Al2SnI2Br4 (P1) by PBEsol+D3(BJ) (remark: doubtful: it includes the strain energy of another functional's geometry) -> ΔH_mix relative to Al2SnI6 (R3) and Al2SnBr6 (R3) 5.728 meV atom⁻¹